{"compound": "trigonal RhSr2C2", "space_group": "P-3m1, No. 164", "method": "r²SCAN", "highest zone-centre vibrational wavenumber excluding the longitudinal-optical (LO) shift [1/cm]": 1575}
{"compound": "Ni4Ga3Si", "space_group": "R3", "method": "r²SCAN", "highest zone-centre vibrational wavenumber excluding the longitudinal-optical (LO) shift [1/cm]": 397}